InMgTm in P-62m was studied in r²SCAN, where its ε″ (interband, 3 eV) equals 13 and its ε″ (interband, 5 eV) equals 7.1.

Within r²SCAN, ZrHfSi₂ in Amm2 is found to have an ε″ (interband, 3 eV) of 15 and an ε″ (interband, 5 eV) of 12.

RhNi₂Sr in R3m was studied in r²SCAN, where its ε″ (interband, 3 eV) equals 9.5 and its ε″ (interband, 5 eV) equals 4.4.

SrGe₃ in I4/mmm was studied in r²SCAN, where its ε″ (interband, 3 eV) equals 15 and its ε″ (interband, 5 eV) equals 6.3.

SnFe₃ in Pm-3m was studied in r²SCAN, where its ε″ (interband, 3 eV) equals 9.7 and its ε″ (interband, 5 eV) equals 6.4.

CuPdTe2 in C2/m was studied in r²SCAN, where its ε″ (interband, 0.5 eV) equals 63, its ε″ (interband, 0.75 eV) equals 45, its ε″ (interband, 1 eV) equals 34, its ε″ (interband, 1.25 eV) equals 27, its ε″ (interband, 1.5 eV) equals 22 and its ε″ (interband, 2 eV) equals 13.

Within r²SCAN, GaRh₄As in Pmc2₁ is found to have an ε″ (interband, 3 eV) of 15 and an ε″ (interband, 5 eV) of 7.4.

Within r²SCAN, ZnPd₂Sc in Fm-3m is found to have an ε″ (interband, 0.5 eV) of 30, an ε″ (interband, 0.75 eV) of 16, an ε″ (interband, 1 eV) of 13, an ε″ (interband, 1.25 eV) of 6.3, an ε″ (interband, 1.5 eV) of 4.2 and an ε″ (interband, 2 eV) of 7.0.

Within r²SCAN, IrRhSr in Imma is found to have an ε″ (interband, 0.5 eV) of 66, an ε″ (interband, 0.75 eV) of 48, an ε″ (interband, 1 eV) of 49, an ε″ (interband, 1.25 eV) of 59, an ε″ (interband, 1.5 eV) of 47 and an ε″ (interband, 2 eV) of 24.

Sr3Ag2In4 in C2/m was studied in r²SCAN, where its ε″ (interband, 3 eV) equals 8.2 and its ε″ (interband, 5 eV) equals 4.0.

Within r²SCAN, Pd₂ZrSc in Cmcm is found to have an ε″ (interband, 0.5 eV) of 75, an ε″ (interband, 0.75 eV) of 51, an ε″ (interband, 1 eV) of 42, an ε″ (interband, 1.25 eV) of 30, an ε″ (interband, 1.5 eV) of 20 and an ε″ (interband, 2 eV) of 12.

Within r²SCAN, Co₄HfMg in F-43m is found to have an ε″ (interband, 3 eV) of 16 and an ε″ (interband, 5 eV) of 8.2.

HfCaSb in P4/nmm was studied in r²SCAN+rVV10, where its ε″ (interband, 0.5 eV) equals 0.50, its ε″ (interband, 0.75 eV) equals 5.5, its ε″ (interband, 1 eV) equals 11, its ε″ (interband, 1.25 eV) equals 17, its ε″ (interband, 1.5 eV) equals 17 and its ε″ (interband, 2 eV) equals 11.

Within r²SCAN, CuNi₃La₂As₄ in P-4m2 is found to have an ε″ (interband, 3 eV) of 12 and an ε″ (interband, 5 eV) of 8.2.

ZnAl7 in Fm-3m was studied in r²SCAN, where its ε″ (interband, 0.5 eV) equals 148, its ε″ (interband, 0.75 eV) equals 93, its ε″ (interband, 1 eV) equals 50, its ε″ (interband, 1.25 eV) equals 25, its ε″ (interband, 1.5 eV) equals 19 and its ε″ (interband, 2 eV) equals 39.

CaP5 in P21/m was studied in r²SCAN, where its ε″ (interband, 3 eV) equals 6.8 and its ε″ (interband, 5 eV) equals 12.

Pt3CuZn2 in P4/mmm was studied in r²SCAN, where its ε″ (interband, 0.5 eV) equals 28, its ε″ (interband, 0.75 eV) equals 21, its ε″ (interband, 1 eV) equals 17, its ε″ (interband, 1.25 eV) equals 14, its ε″ (interband, 1.5 eV) equals 14 and its ε″ (interband, 2 eV) equals 16.

Al₁₂Pd₇Ca₂ in P-6 was studied in r²SCAN, where its ε″ (interband, 0.5 eV) equals 80, its ε″ (interband, 0.75 eV) equals 42, its ε″ (interband, 1 eV) equals 34, its ε″ (interband, 1.25 eV) equals 30, its ε″ (interband, 1.5 eV) equals 25 and its ε″ (interband, 2 eV) equals 18.

In₂Au₁₀Sr in Fmmm was studied in r²SCAN, where its ε″ (interband, 3 eV) equals 6.7 and its ε″ (interband, 5 eV) equals 4.6.

Al₂NiSc₆ in P-62m was studied in r²SCAN, where its ε″ (interband, 3 eV) equals 11 and its ε″ (interband, 5 eV) equals 5.1.

Within r²SCAN, SnRuFeNb in F-43m is found to have an ε″ (interband, 0.5 eV) of 55, an ε″ (interband, 0.75 eV) of 31, an ε″ (interband, 1 eV) of 21, an ε″ (interband, 1.25 eV) of 28, an ε″ (interband, 1.5 eV) of 24 and an ε″ (interband, 2 eV) of 24.

PdNiV₂ in P4/mmm was studied in r²SCAN, where its ε″ (interband, 3 eV) equals 22 and its ε″ (interband, 5 eV) equals 9.6.

Within r²SCAN, VFe6Ge in P4/mmm is found to have an ε″ (interband, 0.5 eV) of 41, an ε″ (interband, 0.75 eV) of 49, an ε″ (interband, 1 eV) of 54, an ε″ (interband, 1.25 eV) of 38, an ε″ (interband, 1.5 eV) of 29 and an ε″ (interband, 2 eV) of 25.

Ga₄PtNi₃ in R3 was studied in r²SCAN, where its ε″ (interband, 3 eV) equals 15 and its ε″ (interband, 5 eV) equals 12.